Simulation summary

Calculations on the tetragonal CdGeAs2(110)/tetragonal InGaAs2(112) [zincblende (110)] heterointerface, lattice match 2 with r2SCAN+rVV10 with dielectric-dependent hybrid r2SCAN band edges (remark: not checked against measurements) yield a valence band offset of CdGeAs2 with respect to InGaAs2 of -0.04 eV and a conduction band offset of CdGeAs2 with respect to InGaAs2 of -0.17 eV.